DFT results

- low-density a-InGaZnO4 model with ρ = 5.53 g·cm⁻³, O atom (neighbours In at 2.07 Å (which has 5 O), In at 2.13 Å (6 O), In at 2.18 Å (6 O); 2.93 Å from the defect) at an O vacancy (charge +1; the missing O was bonded to 3 In and 1 Ga; nearest metals Ga at 1.8 Å, In at 2.3 Å, In at 2.5 Å, In at 2.7 Å and Ga at 3.3 Å): LAK on r²SCAN geometries (remark: not checked against measurements; a learned potential made the glass; this form is never the stable one in HSE06) isotropic ¹⁷O hyperfine constant a_iso -69.1 MHz, smallest-magnitude principal value of the ¹⁷O hyperfine tensor -58.2 MHz, oxygen-17 principal hyperfine parameter A of intermediate magnitude -59.1 MHz, principal ¹⁷O hyperfine coupling constant of largest magnitude -89.9 MHz
- SiO2(101) (α-cristobalite) with 4.9 F nm⁻², reaction Si* + F* + Ga(NMe2)3(g) → Si(NMe2)* + GaF(NMe2)2(g) at a top Si atom (originally bonded to 3 O and 1 F), lateral cell area of 1.63 nm²: HSE06-D3(BJ)//r²SCAN+rVV10 (remark: not checked against measurements) reaction energy of the ligand's uptake -0.12 eV